r2SCAN+D3(BJ)-ATM predicts that a neutral Pt monovacancy (V_{Pt}) (4-fold site) in Ge4 Pd1 Pt3 Y2 (P-4m2) (30-atom cell, from the pure elements) has a defect formation energy of 1.96 eV.
GGA-PBEsol predicts that a neutral In antisite on the Ga site (In_{Ga}) (site 2 of 2) in Al2 As7 Ga2 In3 (P1) (28-atom cell, from the pure elements) has a defect formation energy of 0.26 eV.
r2SCAN+D3(BJ)-ATM predicts that a neutral P antisite on the As site (P_{As}) (site 4 of 4) in Al3 As4 In3 P2 (P3m1) (48-atom cell, from the pure elements) has a defect formation energy of -0.16 eV.
GGA-PBEsol predicts that a neutral Se interstitial in KBiSSe (R3m) (28-atom cell, from the pure elements) has a defect formation energy of 1.45 eV.
TM predicts that the neutral N interstitial (N_{i}) in Ag1 Pd1 (P-6m2) (36-atom cell, Pd-rich) (remark: doubtful: it includes the strain energy of another functional's geometry) has a defect formation energy of 1.83 eV.
SevenNet-0 (machine-learned potential) gives a neutral O monovacancy (V_{O}) in Ca1 Cu3 O12 Sn4 (Im-3) (40-atom cell, from the pure elements) a defect formation energy of 3.08 eV.
GGA-PBEsol predicts that a neutral Cd monovacancy (V_{Cd}) (site 3 of 5) in Cd5 Pb1 S6 (Pm) (24-atom cell, from the pure elements) has a defect formation energy of 3.10 eV.
PET-MAD-S 1.6 (machine-learned potential) predicts that a neutral Au monovacancy (V_{Au}) (8-fold site) in Au3 Y4 Zn1 (P4/mmm) (32-atom cell, from the pure elements) has a defect formation energy of 2.17 eV.
r²SCAN gives a neutral Se vacancy (next to 4 Zn) in MgZn2Se3 (I-4m2) (30-atom cell, from the pure elements) a defect formation energy of 4.01 eV.
LDA gives the neutral O interstitial (O_{i}) in Ag1 Cs1 F6 Zr1 (P312) (27-atom cell, from the pure elements) (remark: doubtful: it includes the strain energy of another functional's geometry) a defect formation energy of 1.44 eV.
r²SCAN predicts that a neutral Ti monovacancy (V_{Ti}) (13-fold site) in Ru1 Ti2 (P4/mmm) (24-atom cell, Ti-rich) has a defect formation energy of 3.14 eV.
MACE-MPA-0 (machine-learned potential) predicts that a neutral Cd interstitial in La3CdAlS7 (P63) (24-atom cell, from the pure elements) has a defect formation energy of 2.35 eV.